crystal, symmetry, theory, result
tetragonal Sr-Cu-Bi compound SrCuBi2, "P4/nmm, no. 129", r2SCAN+rVV10, "number of 3d electrons per copper atom in filled states 9.8; copper 3d band centre (filled states only, Fermi level at zero) -2.95 eV; number of 6s electrons per bismuth atom in filled states 1.8; bismuth 6s band centre (filled states only, Fermi level at zero) -10.80 eV; number of 6p electrons per bismuth atom in filled states 3.9; bismuth 6p band centre (filled states only, Fermi level at zero) -2.30 eV"
Rh2AuSi, P4/mmm, DFT-r2SCAN, unscreened free-electron (Drude) plasma energy 5.63 eV; minimum unscreened ħω_p over polarizations 4.42 eV; energy of the lowest-lying plasmon 18.65 eV; −ε_1/ε_2 at 633 nm 0.02; total solar absorptance of an opaque surface 39 %; fraction of daylight transmitted by a 10-nm-thick film 21 %